Calculated properties

amorphous 2:3:1 indium-gallium-zinc oxide, mean spectrum of 8 random O atoms, defect-free, quenched sample 6, 1 eV broadening, energy scale calibrated to ZnO's measured peak
functional: LAK with a full core hole on r2SCAN geometries
remark: such values missed their lab check; a learned potential made the glass
O K-edge absorption onset at a cross section of 0.25 Mb: 532.18 eV
O K-edge absorption centroid position in the 528–548 eV window: 538.47 eV
O K-edge NEXAFS peak energy (sole peak): 534.9 eV

amorphous oxide of In and Zn in the atomic ratio 2:1, O atom (of a hydroxyl; neighbours Zn at 2.12 Å (which has 4 O), In at 2.13 Å (5 O), In at 2.25 Å (6 O); H at 1.023 Å; 1.02 Å from the defect) at interstitial H (charge +1; as a hydroxyl; nearest metals In at 2.6 Å, In at 2.7 Å, In at 2.7 Å, Zn at 2.8 Å and In at 2.9 Å), 1 eV broadening, energy scale calibrated to ZnO's measured peak
functional: r2SCAN with half a core hole
remark: such values missed their lab check; a learned potential made the glass; includes a lasting rearrangement of the glass
O K-edge absorption onset at a cross section of 0.25 Mb: 533.03 eV
O K-edge absorption centroid position in the 528–548 eV window: 540.04 eV
E_peak (O K-edge XAS, peak 1 of 2): 535.0 eV
O K-edge XAS peak position (peak 2 of 2): 541.1 eV

amorphous oxide of In and Ga in the atomic ratio 1:2, O atom (neighbours Ga at 1.84 Å (which has 4 O), Ga at 2.08 Å (5 O), In at 2.11 Å (6 O)), defect-free, quenched sample 7, 1 eV broadening, energy scale calibrated to ZnO's measured peak
functional: LAK with a full core hole on r2SCAN geometries
remark: such values missed their lab check; a learned potential made the glass
O K-edge absorption onset at a cross section of 0.25 Mb: 532.03 eV
O K-edge absorption centroid position in the 528–548 eV window: 538.39 eV
E_peak (O K-edge XAS, peak 1 of 3): 535.1 eV
O K-edge XAS peak position (peak 2 of 3): 538.0 eV
hν at O K-edge XAS peak 3 of 3: 541.3 eV

amorphous Ga-Zn oxide (Ga:Zn = 1:1), O atom (of a hydroxyl; neighbours Ga at 1.85 Å (which has 4 O), Zn at 1.97 Å (4 O); H at 0.971 Å; 0.97 Å from the defect) at interstitial H (charge +1; as a hydroxyl; nearest metals Ga at 2.4 Å, Zn at 2.6 Å, Ga at 2.7 Å, Zn at 2.9 Å and Ga at 3.1 Å), 1 eV broadening, energy scale calibrated to ZnO's measured peak
functional: r2SCAN with a full core hole
remark: such values missed their lab check; a learned potential made the glass
O K-edge absorption onset at a cross section of 0.25 Mb: 534.15 eV
O K-edge absorption centroid position in the 528–548 eV window: 539.44 eV
O K-edge NEXAFS peak energy (sole peak): 537.0 eV

amorphous 3:2:1 indium-gallium-zinc oxide, O atom (neighbours Ga at 1.82 Å (which has 4 O), In at 2.15 Å (6 O), In at 2.36 Å (6 O)), defect-free, quenched sample 7, 1 eV broadening, energy scale calibrated to ZnO's measured peak
functional: LAK with a full core hole on r2SCAN geometries
remark: such values missed their lab check; a learned potential made the glass
O K-edge absorption onset at a cross section of 0.25 Mb: 531.46 eV
O K-edge absorption centroid position in the 528–548 eV window: 538.08 eV
E_peak (O K-edge XAS, peak 1 of 3): 532.7 eV
O K-edge XAS peak position (peak 2 of 3): 536.9 eV
hν at O K-edge XAS peak 3 of 3: 539.8 eV

amorphous 1:4:1 indium-gallium-zinc oxide, O atom (neighbours Ga at 1.87 Å (which has 5 O), Ga at 2.10 Å (5 O), In at 2.18 Å (6 O)), defect-free, quenched sample 5, 1 eV broadening, energy scale calibrated to ZnO's measured peak
functional: r2SCAN with half a core hole
remark: such values missed their lab check; a learned potential made the glass
O K-edge absorption onset at a cross section of 0.25 Mb: 531.56 eV
O K-edge absorption centroid position in the 528–548 eV window: 538.36 eV
E_peak (O K-edge XAS, peak 1 of 3): 534.0 eV
O K-edge XAS peak position (peak 2 of 3): 536.5 eV
hν at O K-edge XAS peak 3 of 3: 539.7 eV

amorphous oxide of Ga and Zn in the atomic ratio 1:5, O atom (neighbours Zn at 1.95 Å (which has 4 O), Zn at 2.00 Å (4 O), Zn at 2.01 Å (4 O), Zn at 2.02 Å (4 O)), defect-free, quenched sample 3, 1 eV broadening, energy scale calibrated to ZnO's measured peak
functional: r2SCAN with a full core hole
remark: such values missed their lab check; a learned potential made the glass
O K-edge absorption onset at a cross section of 0.25 Mb: 532.09 eV
O K-edge absorption centroid position in the 528–548 eV window: 538.73 eV
E_peak (O K-edge XAS, peak 1 of 4): 534.7 eV
O K-edge XAS peak position (peak 2 of 4): 537.0 eV
hν at O K-edge XAS peak 3 of 4: 543.0 eV
position of the 4th of 4 absorption peaks at the O K edge: 544.7 eV

amorphous In-Ga-Zn oxide (In:Ga:Zn = 1:3:6), O atom (neighbours Zn at 1.87 Å (which has 4 O), Zn at 1.91 Å (4 O), Zn at 1.92 Å (4 O)), defect-free, quenched sample 7, 1 eV broadening, energy scale calibrated to ZnO's measured peak
functional: r2SCAN with a full core hole
remark: such values missed their lab check; a learned potential made the glass
O K-edge absorption onset at a cross section of 0.25 Mb: 531.56 eV
O K-edge absorption centroid position in the 528–548 eV window: 538.64 eV
E_peak (O K-edge XAS, peak 1 of 6): 533.4 eV
O K-edge XAS peak position (peak 2 of 6): 536.2 eV
hν at O K-edge XAS peak 3 of 6: 537.9 eV
position of the 4th of 6 absorption peaks at the O K edge: 540.0 eV

amorphous oxide of In and Ga in the atomic ratio 2:1, O atom (neighbours Ga at 1.82 Å (which has 4 O), In at 2.17 Å (6 O), Ga at 2.23 Å (6 O), In at 2.28 Å (6 O)), defect-free, quenched sample 5, rearranged to a lower form, 1 eV broadening, energy scale calibrated to ZnO's measured peak
functional: r2SCAN with a full core hole
remark: such values missed their lab check; a learned potential made the glass
O K-edge absorption onset at a cross section of 0.25 Mb: 532.39 eV
O K-edge absorption centroid position in the 528–548 eV window: 538.27 eV
E_peak (O K-edge XAS, peak 1 of 3): 535.0 eV
O K-edge XAS peak position (peak 2 of 3): 537.4 eV
hν at O K-edge XAS peak 3 of 3: 540.1 eV

amorphous oxide of In and Zn in the atomic ratio 1:3, O atom (neighbours Zn at 1.93 Å (which has 4 O), Zn at 1.93 Å (4 O), In at 2.02 Å (4 O)), defect-free, quenched sample 6, 1 eV broadening, energy scale calibrated to ZnO's measured peak
functional: r2SCAN with a full core hole
remark: such values missed their lab check; a learned potential made the glass
O K-edge absorption onset at a cross section of 0.25 Mb: 531.35 eV
O K-edge absorption centroid position in the 528–548 eV window: 538.60 eV
E_peak (O K-edge XAS, peak 1 of 2): 536.1 eV
O K-edge XAS peak position (peak 2 of 2): 543.3 eV

amorphous In-Zn oxide (In:Zn = 1:5), O atom (neighbours Zn at 1.89 Å (which has 3 O), Zn at 1.94 Å (4 O), Zn at 1.98 Å (4 O), Zn at 2.00 Å (4 O); 3.04 Å from the defect) at an O vacancy (charge +2; the missing O was bonded to 1 In and 3 Zn; nearest metals Zn at 2.4 Å, Zn at 2.5 Å, Zn at 2.7 Å, Zn at 3.1 Å and In at 3.1 Å), 1 eV broadening, energy scale calibrated to ZnO's measured peak
functional: r2SCAN with a full core hole
remark: such values missed their lab check; a learned potential made the glass; includes a lasting rearrangement of the glass
O K-edge absorption onset at a cross section of 0.25 Mb: 531.93 eV
O K-edge absorption centroid position in the 528–548 eV window: 538.74 eV
E_peak (O K-edge XAS, peak 1 of 2): 533.9 eV
O K-edge XAS peak position (peak 2 of 2): 537.7 eV

a-InGaZnO₄ (cooling rate 3 K/ps), O atom (neighbours Ga at 1.85 Å (which has 4 O), Ga at 1.88 Å (4 O), Ga at 1.89 Å (4 O)), defect-free, quenched sample 5, 1 eV broadening, energy scale calibrated to ZnO's measured peak
functional: LAK with a full core hole on r2SCAN geometries
remark: such values missed their lab check; a learned potential made the glass
O K-edge absorption onset at a cross section of 0.25 Mb: 533.08 eV
O K-edge absorption centroid position in the 528–548 eV window: 538.83 eV
E_peak (O K-edge XAS, peak 1 of 2): 534.8 eV
O K-edge XAS peak position (peak 2 of 2): 538.1 eV

amorphous 2:1:3 indium-gallium-zinc oxide, O atom (neighbours Zn at 2.02 Å (which has 4 O), Zn at 2.04 Å (4 O), In at 2.12 Å (5 O), Zn at 2.21 Å (5 O); 2.69 Å from the defect) at an O vacancy (charge +2; the missing O was bonded to 2 In and 1 Zn; nearest metals Zn at 2.1 Å, In at 2.2 Å, In at 2.3 Å, In at 3.3 Å and Zn at 3.5 Å), 1 eV broadening, energy scale calibrated to ZnO's measured peak
functional: r2SCAN with a full core hole
remark: such values missed their lab check; a learned potential made the glass
O K-edge absorption onset at a cross section of 0.25 Mb: 531.25 eV
O K-edge absorption centroid position in the 528–548 eV window: 538.46 eV
E_peak (O K-edge XAS, peak 1 of 2): 533.9 eV
O K-edge XAS peak position (peak 2 of 2): 539.8 eV

amorphous oxide of Ga and Zn in the atomic ratio 2:1, O atom (of a hydroxyl; neighbours Ga at 1.88 Å (which has 4 O), Ga at 1.93 Å (5 O); H at 0.973 Å; 0.97 Å from the defect) at interstitial H (charge +1; as a hydroxyl; nearest metals Ga at 2.5 Å, Ga at 2.6 Å, Ga at 2.7 Å, Zn at 2.9 Å and Ga at 2.9 Å), 1 eV broadening, energy scale calibrated to ZnO's measured peak
functional: r2SCAN with half a core hole
remark: such values missed their lab check; a learned potential made the glass; includes a lasting rearrangement of the glass
O K-edge absorption onset at a cross section of 0.25 Mb: 534.89 eV
O K-edge absorption centroid position in the 528–548 eV window: 540.73 eV
E_peak (O K-edge XAS, peak 1 of 2): 539.2 eV
O K-edge XAS peak position (peak 2 of 2): 545.3 eV

amorphous oxide of In and Zn in the atomic ratio 5:1, O atom (neighbours In at 2.19 Å (which has 5 O), In at 2.21 Å (5 O), In at 2.23 Å (6 O), In at 2.34 Å (5 O)), defect-free, quenched sample 4, 1 eV broadening, energy scale calibrated to ZnO's measured peak
functional: r2SCAN with a full core hole
remark: such values missed their lab check; a learned potential made the glass
O K-edge absorption onset at a cross section of 0.25 Mb: 531.23 eV
O K-edge absorption centroid position in the 528–548 eV window: 538.11 eV
E_peak (O K-edge XAS, peak 1 of 2): 532.9 eV
O K-edge XAS peak position (peak 2 of 2): 536.7 eV

amorphous oxide of In and Zn in the atomic ratio 1:1, O atom (neighbours Zn at 1.94 Å (which has 5 O), In at 2.09 Å (5 O), In at 2.19 Å (6 O), In at 2.19 Å (6 O)), defect-free, quenched sample 3, 1 eV broadening, energy scale calibrated to ZnO's measured peak
functional: LAK with a full core hole on r2SCAN geometries
remark: such values missed their lab check; a learned potential made the glass
O K-edge absorption onset at a cross section of 0.25 Mb: 532.30 eV
O K-edge absorption centroid position in the 528–548 eV window: 538.17 eV
E_peak (O K-edge XAS, peak 1 of 2): 534.5 eV
O K-edge XAS peak position (peak 2 of 2): 537.3 eV